Simulation summary

At the r²SCAN+rVV10 level, a PdTe2(0001) (P-3m1)/Dy2O3(110) (Ia-3) junction shows a minimum atom–atom distance between film and substrate of 2.03 Å and a dipole potential step across the interface of 1.17 eV.